DFT results

tetragonal CaIr2Al3 (P4/mmm) / HISS / compression modulus: 133 GPa
monoclinic PtAl7 (P2/m) / MACE-MPA-0 (machine-learned potential) / compression modulus: 97 GPa